{"compound": "monoclinic AgPS3", "space_group": "C2/m", "method": "r²SCAN+rVV10", "shear elastic modulus [GPa]": 11, "modulus of elasticity [GPa]": 28}
{"compound": "CaRh3B2", "space_group": "P6/mmm", "method": "r2SCAN", "shear elastic modulus [GPa]": 112, "modulus of elasticity [GPa]": 284}
{"compound": "monoclinic CoTiAs2O6", "space_group": "C2/c", "method": "r²SCAN+U", "shear elastic modulus [GPa]": 35, "modulus of elasticity [GPa]": 88}
{"compound": "Na7Ti16O32", "space_group": "I-42m", "method": "r2SCAN", "shear elastic modulus [GPa]": 56, "modulus of elasticity [GPa]": 149}